First-principles data

Formula; Symmetry; Case; Method; Remark; Result
IrRu4; P-3m1; ruthenium-site manganese (site 3 of 4), dopant: Mn, 12.5%; GGA-PBE; -; mean density of states in a window of roughly ±0.4 eV centred on EF 0.931 states/eV per atom
L12 InLa3; -; neutral lanthanum vacancy defect, supercell of 32 atoms; r2SCAN meta-GGA; -; mean density of states in a window of roughly ±0.4 eV centred on EF 1.176 states/eV per atom
AlGa3As2N2; Pm; -; GGA-PBE; -; mean density of states in a window of roughly ±0.4 eV centred on EF 0.061 states/eV per atom
Ti2TaHfGe4Si4; C222; -; SCAN; -; mean density of states in a window of roughly ±0.4 eV centred on EF 0.265 states/eV per atom
Au3In2Ga4; P-3m1; Zn substituting for Ga (10-fold site), 6.25% Zn; GGA-PBE; -; mean density of states in a window of roughly ±0.4 eV centred on EF 0.327 states/eV per atom
Td-tungsten(IV) telluride; -; tellurium-site iodine (site 3 of 4), 1-in-16 replacement; PBE+D3(BJ); -; mean density of states in a window of roughly ±0.4 eV centred on EF 0.311 states/eV per atom
ordered CdSe0.5S0.5; P4/mmm; -; GGA-PBEsol; doubtful; mean density of states in a window of roughly ±0.4 eV centred on EF 0.113 states/eV per atom
Al3Cu2; P-3m1; copper-site gold, 1-in-12 replacement; MS2; -; mean density of states in a window of roughly ±0.4 eV centred on EF 0.265 states/eV per atom
SnSi2CGe2; Cm; Bi substituting for Sn (next to 2 C), 25% Bi; DFT-LDA; -; mean density of states in a window of roughly ±0.4 eV centred on EF 0.206 states/eV per atom
ordered Hf0.6Zr0.4N; Immm; -; GGA-PBEsol; -; mean density of states in a window of roughly ±0.4 eV centred on EF 0.301 states/eV per atom
Al6Mn; Cmcm; -; GGA-PBE; -; mean density of states in a window of roughly ±0.4 eV centred on EF 0.331 states/eV per atom
Cu2NiCo; Pmm2; -; GGA-PBE; -; "mean density of states in a window of roughly ±0.4 eV centred on EF 0.947 states/eV per atom; spin polarisation near the Fermi level -48.36 %; largest atomic spin magnetic moment 1.674 μ_B"